DFT results

| Compound | Space group | Theory | Average volume per atom [Å³ per atom] |
|---|---|---|---|
| BaFeTe3 | P21/c | r2SCAN | 33.2 |